Computed values

1. Al(CH₃)₂Cl* scission to Al(CH₃)₂* + Cl* on Al-terminated Al₃Ta (110) precovered by 8.6 Cl nm⁻², 1.4 nm² cell: r2SCAN+rVV10//rev-vdW-DF2 (remark: the same calculation in rev-vdW-DF2 missed its lab check on clean surfaces' barriers; the layer has a lower arrangement that the search missed; the surface itself rearranges; the layer rearranges into a higher form than its reference, and a lower one may exist; may include a further rebuilding of the surface; the clean surface was searched harder than the layer; the clean surface's value is doubtful) change in apparent activation energy relative to the clean surface, both measured from the gas phase 2.81 eV
2. ALD surface step N₂H₄* + Cl* → NH₂NH* + HCl* on Ir(111) with 7.8 nm⁻² of preadsorbed Cl, 1.03 nm² cell: rev-vdW-DF2 (remark: this method missed its lab check on clean surfaces' barriers; the barrier may be too high, as the path starts above the reactants' lowest state; the layer rearranges into a higher form than its reference, and a lower one may exist; the search may have missed a lower arrangement of the layer; it binds differently on the clean surface) change in apparent activation energy relative to the clean surface, both measured from the gas phase 0.33 eV